{"formula": "Sc3Ni2Ir", "sg": "P-3m1", "xc": "r²SCAN", "incompressibility [GPa]": 133}
{"formula": "Ni4Sb4Zr3", "sg": "No. 121", "xc": "r²SCAN", "magnetization M [μB/atom]": 0.00}
{"formula": "Ag2HgS4Si", "sg": "No. 121", "xc": "HSE", "calculated energy band gap [eV]": 1.53}
{"formula": "MgN2Zr", "sg": "No. 141", "xc": "HSE", "bulk modulus calculated with the HSE06 hybrid functional [GPa]": 202, "elastic shear modulus μ at the HSE06 level [GPa]": 145, "Young's modulus calculated with HSE06 [GPa]": 351}
{"formula": "ε-niobium nitride", "sg": "No. 194", "measured": "NbN (phase not stated): formation enthalpy = -246.86 kJ/mol (298 K)", "xc": "r²SCAN", "E_f [eV/atom]": -1.09}
{"formula": "perovskite sodium magnesium hydride", "xc": "r²SCAN", "reaction energy for H2 evolution [eV per molecule]": 0.92, "first-step weight loss due to H2 release [%]": 4.01}
{"formula": "Fe2Co3Al", "sg": "Cmmm", "case": "(110) surface", "xc": "r²SCAN", "surface energy σ [J/m²]": 2.81}
{"formula": "Hf3O8Si", "sg": "No. 215", "case": "(310) slab", "xc": "r²SCAN", "surface energy σ [J/m²]": 1.65}